Formula; Space group; Case; Functional; Remark; Diffusion activation energy Q of Ir in the c direction at 300 °C (net atomic transport, not tracer) [eV]; log₁₀ of the c-axis Ir diffusivity for net mass transport (not the tracer diffusivity) in cm²/s at 100 °C; log₁₀ of the c-axis Ir diffusivity for net mass transport (not the tracer diffusivity) in cm²/s at 300 °C; log₁₀ of the c-axis Ir diffusivity for net mass transport (not the tracer diffusivity) in cm²/s at 400 °C; D_0,c(Ir), net-transport diffusivity, not tracer [cm²/s]; Activation volume for net-transport (non-tracer) diffusion of Ir along the c axis [atomic volumes]
IrSi; #62; 0.2 at.% Ir-rich; r²SCAN + transition-state theory with r²SCAN vibrations; "this method missed its lab check on diffusion in compounds; the perfect crystal would probably distort at 0 K; a lower path may exist; the crystal distorts easily, so it may depend on the cell; may not be converged with the cell's size"; 2.08; -33.9; -24.1; -21.4; 1e-06; 0.75